Calculated properties

cubic BaO3Pb
functional: SCAN
formation enthalpy: -1.9 eV per atom

BH4Na (space group #63)
functional: PET-MAD-S 1.6 (machine-learned potential)
formation enthalpy: -0.3 eV per atom
lab value: BH4Na (Fm-3m): formation enthalpy -188.6 kJ/mol (298 K)

BiO4Ta (space group #65), input structure: Cmmm, No. 65
functional: MACE-MPA-0 (machine-learned potential)
formation enthalpy: -2.3 eV per atom

ordered NbGe0.5Sn0.5 (space group #156)
functional: PET-OMat-S (machine-learned potential)
formation enthalpy: 0.2 eV per atom

Ag2CoMnO4 (space group I-4m2)
functional: PW91
formation enthalpy: -0.7 eV per atom

LiO3Ta (space group #167)
functional: r2SCAN
remark: doubtful: it includes the strain energy of another functional's geometry
formation enthalpy: -3.0 eV per atom
lab value: LiO3Ta (hexagonal, R3c): formation enthalpy -2.9418 eV/atom (298 K)

Cr4CuO8Zn (space group #119)
functional: PBEsol
formation enthalpy: -1.8 eV per atom

CoCu3 (space group #221)
functional: r2SCAN
remark: doubtful: it includes the strain energy of another functional's geometry
formation enthalpy: 0.1 eV per atom

AlBi2O6Ti (space group #123)
functional: PBE
formation enthalpy: -2.0 eV per atom

ordered WS1.5Se0.5 (space group #160)
functional: PET-OMat-S (machine-learned potential)
remark: doubtful: it includes the strain energy of another functional's geometry
formation enthalpy: -0.7 eV per atom

BiCd2 (space group #227)
functional: PET-OMat-S (machine-learned potential)
formation enthalpy: 0.1 eV per atom

ordered HgSe0.2Te0.8 (space group #44)
functional: LDA
formation enthalpy: -0.1 eV per atom

cubic O6Pb2ScTa (space group #225)
functional: PW91
formation enthalpy: -2.5 eV per atom

CsF3Tl (space group #225)
functional: PBEsol
formation enthalpy: -2.4 eV per atom

FH2La (space group #191)
functional: PBEsol
formation enthalpy: -1.7 eV per atom

ordered Mg0.5Zn0.5O (space group #156)
functional: PBEsol+D3(BJ)
remark: doubtful: it includes the strain energy of another functional's geometry
formation enthalpy: -2.1 eV per atom

BaAu5 (space group P6/mmm)
functional: vdW-DF2
formation enthalpy: -0.6 eV per atom

Ge2SbScTe5 (space group #156)
functional: MACE-MPA-0 (machine-learned potential)
remark: doubtful: it includes the strain energy of another functional's geometry
formation enthalpy: -0.4 eV per atom

CoF7GaLi2 (space group #74)
functional: PBE+U
formation enthalpy: -2.8 eV per atom

GaN3Sc2 (space group #164)
functional: PBE
remark: doubtful: it includes the strain energy of another functional's geometry
formation enthalpy: -1.2 eV per atom

O6Pb2SnZr (space group #25)
functional: PBE
remark: doubtful: it includes the strain energy of another functional's geometry
formation enthalpy: -1.8 eV per atom

C4Nb4Ta3V (space group #156)
functional: PBEsol
formation enthalpy: -0.6 eV per atom

B4MoTh (space group #65)
functional: BLYP
remark: doubtful: it includes the strain energy of another functional's geometry
formation enthalpy: -0.5 eV per atom

Ge2O8SnTi (space group #65)
functional: PBEsol
formation enthalpy: -2.1 eV per atom